With phonons alone in r²SCAN, at 300 K, we obtain for AgBr₂ in C2/m an electron MFP at 300 K (r²SCAN, incl. SOC correction if any) of 2.3 nm and a r2SCAN electron-phonon resistivity at 300 K, SOC-corrected where applicable of 99.71 micro-ohm cm.

Calculations on Sc₄Al₄O₁₁ in P1 with r2SCAN meta-GGA yield a calculated direct band gap of 2.02 eV.